Calculated properties

When the etch step (*Ge)Ge(OH)3 + H2O(g) → *GeH + Ge(OH)4(g) (H2O breaking the last Ge-Ge back bond; once the site has reacted with 2 H2O) on Ge(111), with one H on each top Ge atom (1.25 nm² cell) is calculated with HSE06-D3(BJ)//r2SCAN+rVV10 (remark: its k-points omit Γ, so the gap may be too wide; may include the relief of strain in an etched pit), the theoretical gap of the thin slab with its surface states (after the step, with any gaseous product gone) is 1.90 eV, the highest occupied level of the slab (after the step, with any gaseous product gone, relative to vacuum) is -4.89 eV and the lowest unoccupied level of the slab (after the step, with any gaseous product gone, relative to vacuum) is -3.00 eV.
When the aqueous conversion of [Ge(C4H4O5)(OH)3]⁻ (trigonal bipyramidal, singlet, ligand bound by 1 alcohol O and 1 carboxyl O, protonated at carboxyl O) to [Ge(C4H3O5)(OH)2]⁻ (square pyramidal, singlet, ligand bound by 1 alcohol O and 2 carboxyl O) (balanced by liquid water; ligand, in any protonation state: L-malate) is calculated with LC-ωPBE-D3(BJ)/SMD//B3LYP-D4 with no outer waters (remark: not checked against measurements), the standard Gibbs energy change at 25 °C is 15.2 kJ/mol.
We ran LAK on r2SCAN geometries on an In atom (bonded to 5 O at 2.07 to 2.25 Å) in indium gallium oxide (amorphous, 1 In per 2 Ga) (quenched, defect-free, sample ID 7) (remark: such values missed their lab check, which had only other elements; a learned potential made the glass) and found that its quadrupole coupling C_Q of ¹¹⁵In is -132 MHz.
We ran HSE06 on r2SCAN+rVV10 geometries on polar orthorhombic ZrO2 (space group Pca2_1) with 6.25% of the cations replaced by Y and 3.12% by Mo (σ = 0, Zr29Y2MoO64 SQS (one configuration), lowest path found for P reversal of 32 f.u., no constraint on the path) and found that its theoretical band gap (at the transition state) is 3.7 eV.
We ran optB88-vdW//rev-vdW-DF2 on breakdown of W(CH3)Br4 already adsorbed on tungsten (110) into WBr4* and CH3* (remark: the same calculation in rev-vdW-DF2 missed its lab check; the saddle has no imaginary mode on a rigid slab; further bonds break past the saddle) and found that its activation barrier from the adsorbed reactant is 0.03 eV.
When interstitial Ag diffusion in Ta4N3 (I4/mmm, No. 139) (vacancy-ordered rock-salt structure) is calculated with r2SCAN meta-GGA, the Bader charge of Ag (at the transition state) is -0.75 e, the magnetic moment of Ag (at the transition state) is 0 μB, the relaxation volume (at the transition state) is 21.3 Å³, the shortest Ag-Ta distance (at the transition state) is 2.28 Å and the shortest Ag-N distance (at the transition state) is 2.56 Å.
When Sr-W co-doped m-HfO2 (P21/c), 3.12 cat% Sr and 3.12 cat% W (zero external stress, random alloy modelled by one Hf30SrWO64 SQS) is calculated with r2SCAN meta-GGA (remark: not checked against measurements), the mean optical permittivity is 4.61.
We ran rev-vdW-DF2 on F/TaSi2(10-12) (adatom, Si-terminated surface, preadsorbed SiCl at 2.6 nm⁻²) (in-plane cell area 1.53 nm²) and found that its net Bader charge on the adsorbate is -0.87 e, its work function change on adsorption is 0.14 eV and its highest harmonic wavenumber of the adsorbate is 600 cm-1.
We ran a mean-field microkinetic model on rev-vdW-DF2 (worse than guessing on published processes) on iridium thermal ALD on an Ir(111) substrate with [Ir(hfac)(CO)2] as precursor and NH3 and H2 as first and second co-reactants (doses: 10 Pa for 2 s then 100 Pa for 10 s then 100 Pa for 10 s, with 5 s purges, hfac: hexafluoroacetylacetonate) (remark: this model missed its lab check; the model has no sink for the precursor's carbon, so any that stays limits growth; no growth of Ir; that may be false, as this functional puts deposition too far uphill) and found that its net Ir growth per cycle (100 °C) is 0.00 atoms/nm².
We ran r2SCAN+rVV10 on o-ZrO2 (Pca2₁, polar) (film orientation (011), biaxial strain +1%, switching mode uniform, path with polar and spacer layers exchanged) (remark: not checked against measurements) and found that its switching barrier is 44.1 meV per formula unit, its spontaneous polarization (half the charge switched along c) is 51.0 μC/cm² and its spontaneous polarization (normal to the film) is 35.6 μC/cm².
We ran r2SCAN+rVV10 on layered hexagonal GaN co-doped with 4.17 cat% Li and 8.33 cat% Hf, held flat (zero external stress, random alloy modelled by one Ga42Hf4Li2N48 SQS) (remark: not checked against measurements) and found that its lattice constant a is 3.344 Å and its lattice constant c is 4.669 Å.
When a Ga atom (bonded to 4 O; 2.84 Å from the defect) at interstitial H (charge +1; as a hydroxyl; nearest metals Ga at 2.3 Å, Ga at 2.4 Å, Ga at 2.7 Å, Ga at 2.8 Å and In at 2.9 Å) in indium gallium oxide (amorphous, 1 In per 1 Ga) is calculated with r2SCAN meta-GGA (remark: not checked against measurements; a learned potential made the glass; without the cell's charged background, about 0.2 eV higher per unit of positive charge; with the core hole its sign may differ), the initial-state Ga 1s binding-energy shift (relative to its element's mean in the defect-free film) is -0.14 eV and the initial-state Ga 1s binding-energy shift (relative to the same atom without the defect) is 0.24 eV.
We ran rev-vdW-DF2 on the band of the symmetric Hf-O stretch of O bonded to Hf and three La (mixed with the La-O stretch of O bonded to Hf and three La; one mode per cell) at the reacting site after the step O-H* + O-HfCl3* → (O)2HfCl2* + HCl (earlier: HfCl4 binds at O-H and loses Cl as HCl) on hydroxylated hexagonal La2O3(0001), with 10.0 OH per nm² (1.2 nm² cell) (remark: one of several forms of this termination; the product may have lower forms) and found that its mean length of the stretching bonds is 2.013 Å.
When the reaction Rh(acac)* → Rh* + acac* on Rh(100) (acac: acetylacetonate) is calculated with r2SCAN+rVV10//rev-vdW-DF2 (remark: the same calculation in rev-vdW-DF2 missed its lab check; the barrier may be too low, as DFT didn't follow the whole path), the activation barrier from the adsorbed reactant is 0.87 eV.
We ran DFT (PBEsol) on the band of the O-H stretch of OH bonded to Hf and Si (one mode per cell) at the reacting site after the step Hf-O-H* + Ti(OMe)4 → Hf-O-Ti(OMe)3* + MeOH (earlier: HfCl4 binds at O-H and loses Cl as HCl, then H2O replaces the grafted group's Cl with OH, releasing HCl (three times)) on α-cristobalite SiO2(101) with 4.9 single silanols per nm² (1.6 nm² cell) (remark: not checked against measurements; the product may have lower forms; rough, from few k-points) and found that its infrared intensity (per cell, summed over both in-plane directions) is 160 km/mol.
We ran r2SCAN with a full core hole on an O atom (of a hydroxyl; neighbours Ga at 1.88 Å (which has 4 O), Zn at 1.96 Å (4 O); H at 0.993 Å; 0.99 Å from the defect) at interstitial H (charge +1; as a hydroxyl; nearest metals Zn at 2.4 Å, Ga at 2.4 Å, Zn at 2.5 Å, Zn at 2.7 Å and Ga at 2.9 Å) in gallium zinc oxide (amorphous, 1 Ga per 2 Zn) (remark: such values missed their lab check; a learned potential made the glass) and found that its shift of the onset of the O K-edge absorption (relative to the same atom without the defect) is 1.87 eV and its shift of the centroid of the O K-edge absorption (relative to the same atom without the defect) is 1.12 eV.
We ran rev-vdW-DF2 on an ordered monolayer of the sulfonic acid C12H26O3S (R-SO3H → RSO3* + ½ H2, R = dodecyl) on bare Ni(111) surface (molecular coverage 4.81 nm⁻², 1 per periodic cell) (remark: not checked against measurements; uncertain by about 0.2 μB) and found that its change in the ferromagnetic slab's spin moment on coating is 0.3 μB per molecule.
When a Zn atom (with a share of the trapped electrons; neighbours O at 2.00, 2.05 and 2.12 Å; nearest metal Zn at 2.61 Å; 1.41 Å from the defect) at an O vacancy (charge 0; the missing O was bonded to 1 Ga and 3 Zn; nearest metals Zn at 1.4 Å, Zn at 1.8 Å, Zn at 1.9 Å, Ga at 3.0 Å and Zn at 3.4 Å) in gallium zinc oxide (amorphous, 1 Ga per 5 Zn) is calculated with r2SCAN ΔSCF (remark: not checked against measurements; a learned potential made the glass; includes a lasting rearrangement of the glass), the core-level Zn 2p binding-energy shift (relative to its element's mean in the defect-free film) is -0.19 eV.
We ran r2SCAN+rVV10//rev-vdW-DF2 on the SiHCl2 adsorbate on the CoSi(100) slab with mixed Co–Si termination and a pre-existing adlayer of 4.3 PF3 units per nm² (in-plane cell area 1.17 nm²) (remark: the same calculation in rev-vdW-DF2 missed its lab check on clean surfaces; the slab's lower magnetic state isn't used) and found that its formation energy (against HCl(g), SiH4(g) and H2(g)) is -2.61 eV and its change in adsorption energy from the clean surface (positive if weaker) is 0.80 eV.
When the mean spectrum of 8 random O atoms in amorphous In-Zn oxide (In:Zn = 2:1) (defect-free, quenched sample 8, 1 eV broadening, energy scale calibrated to ZnO's measured peak) is calculated with LAK with a full core hole on r2SCAN geometries (remark: such values missed their lab check; a learned potential made the glass), the onset of the O K-edge absorption (where the cross-section reaches 0.25 Mb) is 531.54 eV, the centroid of the O K-edge absorption (over 528 to 548 eV) is 538.31 eV, the peak energy of the O K-edge absorption (1st of 2 peaks) is 533.5 eV and the peak energy of the O K-edge absorption (2nd of 2 peaks) is 536.7 eV.
We ran r2SCAN+rVV10 on wurtzite Al0.86B0.14N(0001) sandwiched between short-circuited Ru(0001) electrodes (8 cation planes thick, ordered alloy with zigzag chains of the rarer cation, hcp Ru strained to fit the film, single domain, at the interface that the polarization points toward) (remark: not checked against measurements; an interface reacted) and found that its areal density of contacts from the film's Al to the electrode's Ru is 32.3 per nm², its shortest length of contacts from the film's Al to the electrode's Ru is 2.62 Å and its mean length of contacts from the film's Al to the electrode's Ru is 2.92 Å.
We ran r2SCAN ΔSCF on r2SCAN+rVV10 geometries on a C atom (in C5H7O2; bonded to O and 2 C; one of 2 alike) of reacted acetylacetone (enol) (split into C5H7O2 (on Sn) and H (on O)) on clean rutile SnO2(110) (areal coverage of 0.78 per square nanometer) (remark: not checked against measurements; other products may be lower; less sure, as electrons probably drifted into a level that the hole pulls down) and found that its core-level C 1s binding-energy shift (relative to C bonded to O and 2 C in gaseous Hacac, C-O 1.25 Å, C-C 1.43 to 1.50 Å) is 0.05 eV and its final-state (screening) part of the C 1s shift (relative to C bonded to O and 2 C in gaseous Hacac, C-O 1.25 Å, C-C 1.43 to 1.50 Å) is -1.54 eV.
When a free-standing (101) film of 6 cation layers cut from tetragonal (P42/nmc) ZrO2 (indexed on a 3.6 × 3.6 × 5.2 Å cell, bare, doped with 1 Al for Zr and 1 F for O per 45 Å² cell, dopants in the second cation layer) is calculated with PBEsol on r2SCAN+rVV10 geometries (remark: the same calculation in r2SCAN+rVV10 missed its lab check), the segregation energy from the film's middle (negative if favorable) is -0.233 eV per Al.
When HfHNF adsorbed on the Hf/N termination of HfN(100) is calculated with rev-vdW-DF2, the net Bader charge on the adsorbate is -0.92 e, the work function change on adsorption (one adsorbate per 1.03 nm²) is 0.36 eV and the highest harmonic wavenumber of the adsorbate is 1320 cm-1.